Compound, Symmetry, Case, experimental value, Functional, Remark, Result
Ag₅Ca, "F4̄3m, cubic", "neutral point defect V_Ag (16-fold site), 24-atom cell", -, r²SCAN, doubtful: a label or description may not fit the structure that was computed, DOS within ~0.4 eV of EF 0.353 states/eV per atom
SiSO, "I2₁2₁2₁, orthorhombic", -, -, revTPSS, -, formation energy per atom -1.66 eV per atom
GaZnCa₆, "I4/mmm, tetragonal", -, -, r²SCAN, -, formation energy per atom -0.20 eV per atom
TiS2, I4/m, "neutral S vacancy (site 1 of 2), 36-atom cell", "undoped TiS2 (P-3m1): band gap 0.2 eV (approximate, degenerate semiconductor)", LDA, "doubtful: the moment doesn't fit the electron count, so bands are partly filled on this k-mesh", computed width of the largest electronic gap close to EF 0.497 eV; computed energy gap between occupied and unoccupied states 0.000 eV